monoclinic ZnInScSe3(100) surface (P21/m, #11), 14.6-Å-thick slab by N12 => electron affinity (EA) 3.62 eV